DFT results

## Mg3Cd3SSe5 [Cm, monoclinic], Ga incorporated on the Cd sublattice (site 2 of 3), 1 in 9
r²SCAN results
cell parameter a: 15.60 Å
unit-cell edge length b: 4.245 Å
c lattice constant: 10.11 Å
average of the 4 shortest interatomic distances from the doping site: 2.552 Å
ΔV_atom/V_atom: -0.157 %